Simulation summary

compound, space group, theory, result
MgCd2Hg2S5, Imm2, MACE-MPA-0 (machine-learned potential), lowest zone-centre optic mode frequency (negative when imaginary) 23.43 cm-1
PdPt2Co, No. 123, MACE-MPA-0 (machine-learned potential), lowest zone-centre optic mode frequency (negative when imaginary) 78.44 cm-1
Cs2SiH2F4, No. 12, PBEsol, lowest zone-centre optic mode frequency (negative when imaginary) 55.49 cm-1; average high-frequency dielectric constant 2.422; directionally averaged long-wavelength refractive index 1.556
Cu6Pd5Pt, No. 65, PET-OMat-S (machine-learned potential), lowest zone-centre optic mode frequency (negative when imaginary) 25.00 cm-1
GaPdRh, No. 107, PET-OMAD-S (machine-learned potential), lowest zone-centre optic mode frequency (negative when imaginary) 122.7 cm-1
Pb7S3Se4, No. 12, PET-OMAD-S (machine-learned potential), lowest zone-centre optic mode frequency (negative when imaginary) 29.96 cm-1
CsKO, C2/m, PBEsol, lowest zone-centre optic mode frequency (negative when imaginary) 47.27 cm-1
CuIn2Sb2, P21/c, PBEsol, lowest zone-centre optic mode frequency (negative when imaginary) 33.92 cm-1
Ni3Pt3Co, No. 44, EAM (force field), lowest zone-centre optic mode frequency (negative when imaginary) 45.41 cm-1
Ga5AgCa6, No. 65, MACE-MPA-0 (machine-learned potential), lowest zone-centre optic mode frequency (negative when imaginary) 40.87 cm-1
Pd6Ga8Al, R-3, PBEsol, lowest zone-centre optic mode frequency (negative when imaginary) 72.22 cm-1
TlCsO2, No. 166, WC, lowest zone-centre optic mode frequency (negative when imaginary) 55.78 cm-1
Al2Pd3Hf, No. 164, PBEsol, lowest zone-centre optic mode frequency (negative when imaginary) 47.07 cm-1
Nb3TaC2N2, No. 187, PET-OMat-S (machine-learned potential), lowest zone-centre optic mode frequency (negative when imaginary) 95.44 cm-1
Co3Mn2Ta, No. 65, MACE-MPA-0 (machine-learned potential), lowest zone-centre optic mode frequency (negative when imaginary) 81.82 cm-1
GaAgMg2Ba, No. 107, MACE-MPA-0 (machine-learned potential), lowest zone-centre optic mode frequency (negative when imaginary) 75.68 cm-1
HfGeO4, P4/nbm, SevenNet-0 (machine-learned potential), lowest zone-centre optic mode frequency (negative when imaginary) 115.0 cm-1
FeNb2, No. 139, PET-OMat-S (machine-learned potential), lowest zone-centre optic mode frequency (negative when imaginary) 150.2 cm-1
SrPd2In, P63/mmc, PBEsol, lowest zone-centre optic mode frequency (negative when imaginary) 38.57 cm-1
ZnIr3Fe2, No. 123, PET-OMat-S (machine-learned potential), lowest zone-centre optic mode frequency (negative when imaginary) 73.09 cm-1
RhCu2Se4, No. 10, PBEsol, lowest zone-centre optic mode frequency (negative when imaginary) 71.22 cm-1
Sn7Ti10, No. 162, PET-OMAD-S (machine-learned potential), lowest zone-centre optic mode frequency (negative when imaginary) 69.85 cm-1
ZnZr2Y, No. 99, PBEsol, lowest zone-centre optic mode frequency (negative when imaginary) 97.52 cm-1
Rh3Sn4, C2/m, PBEsol, lowest zone-centre optic mode frequency (negative when imaginary) 69.11 cm-1